Simulation summary

According to TASK on r2SCAN geometries, AlSb (F-43m) with Be replacing 1.56% of the Al atoms (2.7×10²⁰ cm⁻³) (periodic array of neutral dopants, at the undoped r2SCAN+rVV10 lattice, no spin-orbit coupling) (remark: the same calculation in HSE06 missed its lab check) has an optical (conductivity) effective mass of holes of 0.399 m₀ and an unscreened plasma energy ħω_p of 0.962 eV. According to TASK on r2SCAN geometries, AlSb (F-43m) with Be on 3.12% of the Al sites (5.4×10²⁰ cm⁻³) (periodic array of neutral dopants, at the undoped r2SCAN+rVV10 lattice, no spin-orbit coupling) (remark: the same calculation in HSE06 missed its lab check) has an optical (conductivity) effective mass of holes of 0.409 m₀ and an unscreened plasma energy ħω_p of 1.34 eV.